Simulation summary

InAlBP3 [Cm] by GW (G0W0@PBEsol) → theoretical band gap 1.27 eV
MnPtAg [I4mm] by DFT (PBEsol) → density 13.00 g/cm³, mean distance to the nearest neighbour 2.638 Å, lattice constant a 3.165 Å, lattice constant c 9.123 Å, mean distance from the Mn site to its 14 nearest neighbours 2.871 Å
GaSBr [#31] by optB88-vdW → mean electron effective mass 0.31 electron masses
SrInAlGe2 [#156] by PET-OMAD-S (machine-learned potential) → elastic constant C44 19.93 GPa, Poisson's ratio (Hill average) 0.284, longitudinal speed of sound in a polycrystal 4.051 km/s, transverse speed of sound in a polycrystal 2.224 km/s, elastic Debye temperature 254.4 K
MgZrIrIn [#216], -1.5% (001) biaxial strain by LAK → theoretical band gap 0.83 eV
ZrPtS3Te [#156], +0.5% (0001) biaxial strain by HSE06+D3(BJ) → volume 21.4 Å³ per atom
AgInRuH6 [#149] by HSE06 hybrid DFT → theoretical smallest direct gap 2.761 eV
ScAuAg2 [#139] by PET-OMat-S (machine-learned potential) → volume 18.4 Å³ per atom
Au4SnSiBi4 [#6] by HSE06 hybrid DFT → formation energy 0.08 eV per atom
gold, under uniaxial strain of +1% in the [110] direction by DFT (PBEsol) → resistivity at 300 K 2.4 μΩ cm [measured: unstrained Au (Fm-3m): resistivity 2.3 μΩ cm (298 K)]
Ca2Co3Au [#166] by r2SCAN meta-GGA → density 7.339 g/cm³, mean distance to the nearest neighbour 2.717 Å, lattice constant a 5.053 Å, lattice constant c 13.93 Å, mean distance from the Co site to its 6 nearest neighbours 2.598 Å
Ti3WAl4 [#12] by PET-OMAD-S (machine-learned potential) → volume 15.4 Å³ per atom
InAlAsSb [#115] by r2SCAN meta-GGA → volume 28.8 Å³ per atom
LaRhSn3 [I4mm] by WC → theoretical band gap 0.00 eV
IrNi2InC [#123] by r2SCAN meta-GGA → density of states within about 0.4 eV of the Fermi level 0.480 states/eV per atom, highest zone-centre vibration of the computed cell 839.4 cm⁻¹
Mn2CoZn [#99], pressure: 2.5 GPa by PBEsol+SOC → density of states within about 0.2 eV of the Fermi level 0.969 states/eV per atom, largest spin moment on one atom 3.204 μB, largest orbital moment on one atom, in size 0.041 μB
LaRu2SiAs [I4mm] by rev-vdW-DF2 → volume 18.3 Å³ per atom
BaCaZnIn [F-43m] by DFT (PBEsol) → density of states within about 0.2 eV of the Fermi level 0.755 states/eV per atom, mean Fermi velocity 4.316 10⁵ m/s, shear modulus (Hill average) 16.51 GPa, Young's modulus (Hill average) 42.01 GPa, elastic constant C11 44.03 GPa, elastic constant C12 24.11 GPa
YSc2AlN4 [#65], +1.2% (010) biaxial strain by r2SCAN meta-GGA → lattice constant a 6.419 Å, lattice constant b 8.977 Å, lattice constant c 3.221 Å, density 4.685 g/cm³, mean distance to the nearest neighbour 2.204 Å, shortest distance from Sc to its first shell of neighbours 2.248 Å
CaGaGeH [#156] by DFT (PBEsol) → formation energy -0.49 eV per atom
Nb7Au [#123] by SG4 → lowest optical phonon at the zone centre (negative if imaginary) 100.4 cm⁻¹
BaCu2P4 [#70] by MACE-MPA-0 (machine-learned potential) → volume 21.3 Å³ per atom
KRbNa2ZrS3Se [#8] by r2SCAN meta-GGA → mean distance from Rb to its 4 nearest neighbours 3.455 Å, mean distance from K to its 4 nearest neighbours 3.178 Å
CsKZn2P2 [P-3m1] by r2SCAN meta-GGA → mean electron effective mass 0.43 electron masses
PoGa2S4 [#87] by DFT-LDA → mean electron effective mass 0.29 electron masses
TiAuAg2 [#139] by optB88-vdW → volume 17.2 Å³ per atom
ZrV2Ga4 [I4/mmm] by PBEsol+DMFT → largest lasting moment of a d shell in the paramagnet 0.227 μB, largest instantaneous moment of a d shell 1.905 μB, mass enhancement of the quasiparticles 1.233
TiVGe [#129], +3.6% [001]/[110] shear strain by SG4 → density of states within about 0.2 eV of the Fermi level 0.547 states/eV per atom, energy relative to the unstrained cell 5.525 meV/atom, shear stress 3.328 GPa
rock-salt barium telluride [#225], -1.5% (110) biaxial strain by DFT (PBEsol) → density 5.343 g/cm³, mean distance to the nearest neighbour 3.422 Å, shortest distance from Ba to its first shell of neighbours 3.422 Å, longest distance from Ba to its first shell of neighbours 3.469 Å, strain normal to the (110) plane 1.161 % [measured: unstrained BaTe (Fm-3m): density 5.13 g/cm³ (298 K)]
LaSn3P4 [#221] by PET-OMAD-S (machine-learned potential) (remark: doubtful: the cell and its end members may not have kept one structure) → energy of mixing from SnP and LaP in the Fm-3m structure 96.73 meV/atom
MoVS2Se2 [#156], pressure: 2 GPa by DFT-LDA → density of states within about 0.2 eV of the Fermi level 0.465 states/eV per atom, spin polarisation near the Fermi level -16.25 %, largest spin moment on one atom 0.428 μB
AgCuCdSnTe4 [I-4] by r2SCAN0 → theoretical smallest direct gap 1.511 eV